Computed values

r2SCAN+U predicts that CoFe₄Mo₅O₃₀Sr₁₀ (P1̄, triclinic) has a volume of 12.5 Å³/atom.
r2SCAN+rVV10 gives the orthorhombic palladium monosilicide(012) surface a work function of 4.70 eV.